First-principles data

formula; symmetry; case; functional; result
hexagonal ScV2B6; P6/mmm, no. 191; -; HSE12; calculated band gap 0.00 eV
cubic Y2V2O7; Fd-3m, no. 227; under an applied pressure of 1.5 GPa; PBEsol; net magnetic moment 0.18 μB per atom
tetragonal ScPt3Ge; P4mm, no. 99; -; MACE-MPA-0 (machine-learned potential); "elastic constant C44 28.88 GPa; Poisson's ratio (Hill average) 0.335; longitudinal speed of sound in a polycrystal 3.710 km/s; transverse speed of sound in a polycrystal 1.849 km/s; elastic Debye temperature 232.7 K"
monoclinic TaTiNbMo3; P2/m, no. 10; -; PBEsol; density of states within about 0.4 eV of the Fermi level 0.952 states/eV per atom
rutile VO2; -; -; r2SCAN+D3(BJ); net magnetic moment 0.33 μB per atom
tetragonal Sc2RuNi; P4/mmm, no. 123; -; PET-OMat-S (machine-learned potential); volume 16.2 Å³ per atom
monoclinic Sr2WTiO6; C2/m, no. 12; -; TM; formation energy -2.89 eV per atom
orthorhombic SnPb3; Pmmn, no. 59; with the lattice vectors of GePb3; OFR2; density of states within about 0.2 eV of the Fermi level 0.194 states/eV per atom